Computed values

PBEsol+DMFT at 600 K with a fixed double counting run on cubic intermetallic MnCoRhGa (F-43m) finished: DMFT magnetic-ion character of the band-edge states (lesser of the two edge values, 0 if there is no gap or a broad band defines it) = 0.00 %
r2SCAN+rVV10 run on Ge3Se2S (C2/m) finished: mean atomic volume = 21.0 Å³ per atom
HSE06, with r2SCAN's spin-orbit correction run on orthorhombic cadmium zinc sulfide Cd2ZnS3 (Imm2) finished: calculated band gap Eg in the photovoltaic cell = 2.36 eV
optB86b-vdW run on tetragonal intermetallic Mg2Rh (I4/mmm) finished: heat of formation = -0.39 eV/atom
r2SCAN meta-GGA run on TbPtCdIn4 (P4/mmm) finished: heat of formation = -0.56 eV/atom
r2SCAN meta-GGA run on hexagonal Ti2SbP (P6_3/mmc) finished: G-modulus = 77 GPa, E = 190 GPa
HSE06 hybrid DFT run on orthorhombic OsBr2F2 (Cmmm) finished: calculated Eg = 2.46 eV
HSE06 hybrid DFT run on SF6 (C2/m) finished: calculated smallest direct band-gap energy Eg,dir = 9.24 eV
the RPA on formation and cohesion (on r2SCAN's orbitals) run on monoclinic barium tin sulfide BaSn3S4 (Pm) (remark: from white Sn) finished: compound formation energy from RPA total energies = -1.00 eV/atom
r2SCAN meta-GGA run on YMnSi (Pnma) finished: mean atomic volume = 19.2 Å³ per atom
r2SCAN meta-GGA run on AlSnO3 (P-31m) finished: heat of formation = -2.37 eV/atom
PBEsol+DMFT at 600 K with a fixed double counting, paramagnetic run on hexagonal intermetallic MgTi5Ga3 (P6_3/mcm) finished: paramagnetic DMFT band gap = 0.0 eV, DMFT mass renormalization = 1.28, DMFT electronic specific heat coefficient per formula unit = 27.7 mJ/(mol K²), DMFT instantaneous local magnetic moment = 1.685 Bohr magnetons, long-time local moment from DMFT = 0.30 Bohr magnetons
r2SCAN+U run on Sm2MnTiO6 (P21/c) (remark: not an altermagnet) finished: transport spin polarization for the optimal current direction = 0.00 %, maximum altermagnetic spin splitting = 0.00 eV, mean altermagnetic band splitting = 0.000 eV
PET-OMat corrected by r2SCAN, by classical dynamics run on monoclinic manganese palladium oxide MnPd3O8 (P2/m), temperature: 1200 finished: average coefficient of linear thermal expansion between 300 K and 1200 K from MD simulations using a DFT-corrected machine-learning potential = 12.1 ppm/°C
r2SCAN meta-GGA run on trigonal manganese iron germanide Mn4FeGe3 (P-31m) finished: compression modulus = 108 GPa
r2SCAN meta-GGA run on tetragonal CaSiP2 (I-42d) finished: theoretical density = 2.49 g/cc, formation energy ΔEcp relative to the most competing phases = 27 meV per atom, cohesive energy Ec = 4.18 eV/atom